compound, symmetry, functional, electron density of states mass [m_e], effective density of conduction states at 300 K [per cm³], distance to the next conduction band [eV], hole mass [m_e], hole density of states mass [m_e], effective density of valence states at 300 K [per cm³]
CK3MgO7P, Pmmn, DFT (r2SCAN), 0.60, 1.2e+19, 0.91, 7.5, 9.7, 7.6e+20
C13H11BrN2O, P-1, r²SCAN+rVV10, 9.0, 6.8e+20, 0.02, 5.4, 4.3, 2.2e+20